Calculated properties

amorphous oxide of Ga and Zn in the atomic ratio 5:1, O atom (neighbours Ga at 1.86 Å (which has 4 O), Ga at 1.90 Å (5 O), Ga at 1.99 Å (5 O)), undefected host, quenched structure no. 5; r2SCAN ΔSCF (remark: not checked against measurements; a learned potential made the glass); core-level O 1s binding-energy shift (relative to its element's mean in the defect-free film) 0.25 eV
structural model 3 of SiO2 on (001)-oriented Si, added O atom (bonded to 2 Si at 1.64 to 1.65 Å with an angle of 135°; 1.7 Å into the Si from the interface) at a regular Si-Si bond with added O (charge 0; 1.5 Å into the Si from the interface) in a stack; r2SCAN ΔSCF on HSE06 geometries (remark: atoms' shifts narrowly missed their lab check; one small model of the interface; includes this model's interface dipole); core-level O 1s binding-energy shift (relative to the mean line inside the amorphous SiO2 without the defect) -1.19 eV
HfO2 on Si(001), O atom (bonded to 3 Hf at 1.96 to 2.20 Å; 4.5 Å from the defect's centre; 2.2 Å into the amorphous HfO2 from the interface) at an O vacancy (charge 0; 2.7 Å into the amorphous HfO2 from the interface) in a stack; HSE06 ΔSCF (remark: atoms' shifts narrowly missed their lab check; one small model of the interface); core-level O 1s binding-energy shift (relative to the mean line inside the amorphous HfO2 without the defect) -0.26 eV
amorphous InGaZnO4 quenched at 3 K/ps, O atom (neighbours Zn at 1.96 Å (which has 4 O), In at 2.10 Å (6 O), Zn at 2.14 Å (4 O), In at 2.20 Å (5 O)), undefected host, quenched structure no. 6; LAK ΔSCF on r2SCAN geometries (remark: not checked against measurements; a learned potential made the glass); core-level O 1s binding-energy shift (relative to its element's mean in the defect-free film) -0.60 eV
amorphous oxide of In and Ga in the atomic ratio 1:5, O atom (neighbours Ga at 1.88 Å (which has 5 O), Ga at 1.88 Å (4 O), Ga at 2.06 Å (5 O)), undefected host, quenched structure no. 5; LAK ΔSCF on r2SCAN geometries (remark: not checked against measurements; a learned potential made the glass); core-level O 1s binding-energy shift (relative to its element's mean in the defect-free film) -0.26 eV
a-Al2O3 (7.2 OH/nm²), O atom (bonded to C and Hf; one of 3 alike) of intact adsorbed Hf(OEt)4, adsorption density 0.45 nm⁻²; PBEsol ΔSCF on r2SCAN+rVV10 geometries (remark: not checked against measurements; one small patch, and a learned potential made the glass; the surface is metastable, as it has a lower form; a bond of the surface opens); core-level O 1s binding-energy shift (relative to O bonded to C and Hf in gaseous Hf(OEt)4, a mean over 4 such atoms) -1.25 eV
In-Ga-Zn oxide (amorphous, 1:2:1 metal atomic ratio), O atom (of a hydroxyl; neighbours Ga at 1.87 Å (which has 4 O), Ga at 1.89 Å (5 O); H at 1.016 Å; 1.02 Å from the defect) at interstitial H (charge +1; as a hydroxyl; nearest metals Ga at 2.3 Å, Ga at 2.6 Å, In at 2.7 Å, Ga at 2.8 Å and In at 3.0 Å); LAK ΔSCF on r2SCAN geometries (remark: a learned potential made the glass; without the cell's charged background, about 0.2 eV higher per unit of positive charge); core-level O 1s binding-energy shift (relative to its element's mean in the defect-free film) 1.39 eV
(0001)-oriented hexagonal La2O3 with a hydroxylated surface carrying 10.0 OH sites per nm², O atom (in CHO2; bonded to C, and to 2 La of the surface; accepting an H bond from O) of the adsorbed product of the step OH* + HCOOH → O2CH* + H2O, adsorption density 0.83 nm⁻²; r2SCAN ΔSCF on r2SCAN+rVV10 geometries (remark: not checked against measurements; one of several forms of this termination; the surface is metastable, as it has a lower form; the product may have lower forms; a little less sure, as it converged slowly); core-level O 1s binding-energy shift (relative to O bonded to C in gaseous HCOOH) -2.98 eV; final-state (screening) part of the O 1s shift (relative to O bonded to C in gaseous HCOOH) -2.06 eV
amorphous oxide of In and Zn in the atomic ratio 2:1, hydroxyl's O at interstitial H (charge -1; with two electrons trapped on metals); r2SCAN ΔSCF (remark: a learned potential made the glass; without the cell's charged background, about 0.2 eV higher per unit of positive charge; most sites may ionize in a larger cell; some sites aren't minima in HSE06; most sites include a lasting rearrangement of the glass; most sites are probably less stable than at charge +1); core-level O 1s binding-energy shift (relative to its element's mean in the defect-free film, mean over 33 sites) 1.13 eV; core-level O 1s binding-energy shift (relative to its element's mean in the defect-free film, lowest of 33 sites) 0.45 eV; core-level O 1s binding-energy shift (relative to its element's mean in the defect-free film, highest of 33 sites) 1.83 eV; core-level O 1s binding-energy shift (relative to its element's mean in the defect-free film, mean over the 6 sites where it's bonded to 2 In) 1.01 eV; core-level O 1s binding-energy shift (relative to its element's mean in the defect-free film, mean over the 7 sites where it's bonded to 2 In and 1 Zn) 1.35 eV; core-level O 1s binding-energy shift (relative to its element's mean in the defect-free film, mean over the 6 sites where it's bonded to 3 In) 1.06 eV
bilayer of a-HfO2 on top of a-SiO2, O atom (bonded to 3 Hf at 2.03 to 2.11 Å; 2.5 Å from the defect's centre; 3.4 Å into the amorphous HfO2 from the interface) at interstitial O (charge -2; 2.8 Å into the amorphous HfO2 from the interface) in a stack; r2SCAN ΔSCF on HSE06 geometries (remark: atoms' shifts narrowly missed their lab check; one small model of the interface; includes a wider rearrangement of the stack; atoms move off their sites); core-level O 1s binding-energy shift (relative to the same atom without the defect) -0.14 eV
antiferrodistortive SrTiO3, Hg atom occupying a Ti lattice site, charge -2, atom: O with 1 Ti at 1.80 Å, 1 Hg at 2.23 Å and 3 Sr at 2.49 to 2.91 Å, 2.2 Å from the defect; HSE06 ΔSCF on r2SCAN geometries (remark: such values missed their lab check); core-level O 1s binding-energy shift (relative to the same site in the perfect crystal) -0.21 eV; core-level O 1s binding-energy shift (relative to the mean over O's sites in the perfect crystal) -0.20 eV
In-Ga-Zn oxide (amorphous, 1:1:2 metal atomic ratio), O atom (neighbours Ga at 1.86 Å (which has 4 O), Zn at 1.91 Å (4 O), In at 2.03 Å (5 O); 2.88 Å from the defect) at an O vacancy holding one H (charge -1; as H on metal; the missing O was bonded to 1 In, 1 Ga and 2 Zn; nearest metals In at 1.6 Å, Ga at 1.6 Å, Zn at 2.5 Å, Ga at 2.9 Å and Zn at 2.9 Å); HSE06 ΔSCF on r2SCAN geometries (remark: not checked against measurements; a learned potential made the glass; metals trap two of the electrons, and in HSE06 such forms are almost never as stable as charge +1; without the cell's charged background, about 0.2 eV higher per unit of positive charge); core-level O 1s binding-energy shift (relative to its element's mean in the defect-free film) -0.28 eV
amorphous Ga2O3, O atom (neighbours Ga at 1.88 Å (which has 5 O), Ga at 1.91 Å (6 O), Ga at 1.93 Å (4 O), Ga at 2.32 Å (5 O); 2.46 Å from the defect) at interstitial H (charge -1; as H on metal; nearest metals Ga at 1.6 Å, Ga at 2.8 Å, Ga at 2.9 Å, Ga at 3.0 Å and Ga at 3.2 Å); HSE06 ΔSCF on r2SCAN geometries (remark: not checked against measurements; a learned potential made the glass; usually not the lowest form at this charge; without the cell's charged background, about 0.2 eV higher per unit of positive charge); core-level O 1s binding-energy shift (relative to its element's mean in the defect-free film) 0.04 eV
clean Al(111) surface, O atom (bonded to C; one of 2 alike) of intact adsorbed CoCp(CO)2, adsorption density 0.91 nm⁻²; PBEsol ΔSCF on r2SCAN+rVV10 geometries (remark: not checked against measurements; partly dissociated, with a bond stretched by over 18%); core-level O 1s binding-energy shift (relative to O bonded to C in gaseous CoCp(CO)2, after adding the adsorbate-free surface's work function) -2.44 eV
In-Ga-Zn oxide (amorphous, 2:1:1 metal atomic ratio), O atom (of a hydroxyl; neighbours Zn at 2.08 Å (which has 4 O), In at 2.17 Å (6 O), Zn at 2.21 Å (6 O); H at 0.972 Å; 0.97 Å from the defect) at interstitial H (charge +1; as a hydroxyl; nearest metals Zn at 2.5 Å, In at 2.6 Å, Zn at 2.7 Å, Ga at 2.9 Å and Zn at 2.9 Å); r2SCAN ΔSCF (remark: a learned potential made the glass; includes a lasting rearrangement of the glass; without the cell's charged background, about 0.2 eV higher per unit of positive charge); core-level O 1s binding-energy shift (relative to its element's mean in the defect-free film) 1.82 eV
amorphous In-Ga oxide (In:Ga = 3:1), O atom (neighbours Ga at 1.86 Å (which has 4 O), Ga at 1.94 Å (5 O), In at 2.23 Å (3 O); 2.61 Å from the defect) at an O vacancy with one H 2.6 Å away (charge -1; as H on metal; the missing O was bonded to 3 In; the metals nearest to the vacant site are In at 1.6 Å, In at 2.2 Å, In at 2.5 Å, In at 2.8 Å and Ga at 3.0 Å); r2SCAN ΔSCF (remark: not checked against measurements; a learned potential made the glass; it may ionize in a larger cell; metals trap two of the electrons, and in HSE06 such forms are almost never as stable as charge +1; without the cell's charged background, about 0.2 eV higher per unit of positive charge); core-level O 1s binding-energy shift (relative to its element's mean in the defect-free film) 0.18 eV
Al2O3 film on (0001)-oriented 4H-SiC, O atom (bonded to 2 Al at 1.74 to 1.79 Å with an angle of 116°; 3.2 Å from the defect's centre; 3.1 Å into the amorphous Al2O3 from the interface at the Si face (0001) of 4H-SiC) at an O vacancy (charge 0; 2.9 Å into the amorphous Al2O3 from the interface at the Si face (0001) of 4H-SiC) in a stack; HSE06 ΔSCF (remark: atoms' shifts narrowly missed their lab check; one small model of the interface); core-level O 1s binding-energy shift (relative to the mean line inside the amorphous Al2O3 without the defect) -1.47 eV
Mo(110)/a-Al2O3/Mo(110) MIM structure with 6.2 added oxygen atoms per nm², O atom (bonded to 4 Al at 1.84 to 2.08 Å; 2.5 Å from the defect's centre; 4.4 Å into the amorphous Al2O3 from the electrode's outer plane) at an O vacancy (3.7 Å into the amorphous Al2O3 from the electrode's outer plane) in a stack; LAK ΔSCF on r2SCAN geometries (remark: atoms' shifts narrowly missed their lab check; one small model of the interface; the stack has a lower, rebuilt form); core-level O 1s binding-energy shift (relative to the same atom without the defect) 0.04 eV
La-doped HfO2/SiO2 bilayer on the Si(001) substrate, O atom (bonded to 1 P at 1.65 Å and 1 Si at 1.66 Å with an angle of 147°; bonded to the added P; at the Si/SiO2 interface at the channel's lower face) at a Si dangling bond (backed by two Si and one O) with P in place of the Si (charge 0; 0.3 Å into the Si from the Si/SiO2 interface at the channel's lower face) in a stack; HSE06 ΔSCF (remark: atoms' shifts narrowly missed their lab check; one small model of the interface); core-level O 1s binding-energy shift (relative to the same atom without the defect) 0.13 eV